Computed values

compound & symmetry & system & method & remark & magnetic moment per atom [μB per atom] \\
\hline
NiAs-type CrS & P63/mmc & on the lattice of NbS & DFT-PBEsol & - & 1.51 \\
VSi3C4 & Cm & - & r2SCAN+D3(BJ)-ATM & - & 0.12 \\
CsCl-type CoSi & Pm-3m & +1% uniaxial strain along [001] & DFT (LDA) & - & 0.11 \\
ErPdBi & F-43m & - & hybrid DFT (HSE06) & - & 1.00 \\
CrSn$_{4}$ & Im-3m & constrained to the CrAl$_{4}$ lattice & GAM & - & 0.37 \\
FeC$_{2}$N$_{2}$S$_{2}$ & C2/m & +0.75% strain applied along the [100] axis & BEEF-vdW & not the ground state & 0.57 \\
Hf$_{2}$MnFeRu$_{4}$ & I4/mmm & - & hybrid DFT (HSE06) & - & 0.98 \\
Fe$_{3}$Se & Cmcm & - & DFT (r2SCAN) & - & 2.18 \\